First-principles data

[HSE06 on r2SCAN geometries] a-InGaZnO4 (cooling rate 3 K/ps), O atom (neighbours Zn at 2.03 Å (which has 4 O), In at 2.12 Å (6 O), In at 2.26 Å (6 O), In at 2.42 Å (5 O); 3.22 Å from the defect) at interstitial H (charge -1; as H on metal; nearest metals In at 1.8 Å, Zn at 1.9 Å, Zn at 2.1 Å, Zn at 2.3 Å and In at 3.2 Å) (remark: such values missed their lab check; a learned potential made the glass; usually not the lowest form at this charge; includes a lasting rearrangement of the glass): ¹⁷O C_Q = 3.10 MHz, asymmetry parameter of the nuclear quadrupole interaction = 0.36